Simulation summary

revTPSS run on Mg₆Te₅Se (space group No. 12) (remark: doubtful) finished: hole effective mass (harmonic mean over directions) = 0.347 m_e
GLLB-SC run on Cd₄Mg₃ZnS₂Te₆ (space group No. 8) finished: hole effective mass (harmonic mean over directions) = 0.359 m_e
rVV10 run on C₈H₁₄O₆Se₂ (space group No. 2) (remark: doubtful) finished: hole effective mass (harmonic mean over directions) = 4.334 m_e
r²SCAN run on K₃Tl₃H₄F₂ (space group No. 5), on the lattice of Cs3K3H4F2 (remark: doubtful) finished: hole effective mass (harmonic mean over directions) = 0.691 m_e
SCAN+rVV10 run on Rb₂SnClBr₅ (space group No. 107) (remark: doubtful) finished: hole effective mass (harmonic mean over directions) = 1.062 m_e
GGA-PBEsol run on NaO2I (space group C2/c) finished: hole effective mass (harmonic mean over directions) = 2.829 m_e, G_Hill = 13.58 GPa, aggregate Young's modulus Y (VRH) = 35.66 GPa, Poisson's ratio (Voigt–Reuss–Hill average) = 0.313, longitudinal wave speed c_L in a polycrystal = 3.268 km/s
rVV10 run on C₁₀H₁₄O₄Pt (space group No. 2) (remark: doubtful) finished: hole effective mass (harmonic mean over directions) = 2.429 m_e
DFT-LDA run on Na₂InBO₄ (space group No. 82) finished: hole effective mass (harmonic mean over directions) = 2.810 m_e
GGA-PBEsol run on LiS (space group No. 194) finished: hole effective mass (harmonic mean over directions) = 0.788 m_e
GLLB-SC run on Ne (space group Im-3m) (remark: doubtful) finished: hole effective mass (harmonic mean over directions) = 2.411 m_e
r²SCAN run on CsNa₃S₂ (space group No. 115) finished: hole effective mass (harmonic mean over directions) = 1.651 m_e
r²SCAN run on BaTa2Se2S4 (space group Cm), at 1 GPa finished: hole effective mass (harmonic mean over directions) = 0.515 m_e
HSE run on CuCrCl₃Br (space group No. 1) (remark: not the ground state; doubtful) finished: hole effective mass (harmonic mean over directions) = 4.342 m_e
r2SCAN+D3(BJ) run on SeO3 (space group P-421c), at 6 GPa (remark: doubtful) finished: hole effective mass (harmonic mean over directions) = 4.744 m_e
DFT-LDA run on HgHfN₂ (space group No. 156) finished: hole effective mass (harmonic mean over directions) = 0.250 m_e
AK13 run on Ga2SeS (space group P2/m), +0.5% uniaxial strain along [010] finished: hole effective mass (harmonic mean over directions) = 0.804 m_e